Simulation summary

BaPbCaWO6 in I-4; vdW-DF2 (remark: doubtful: the cell and its end members may not have kept one structure); mixing energy relative to Ba2CaWO6 and Pb2CaWO6 in the I4/m structure 0.625 meV/atom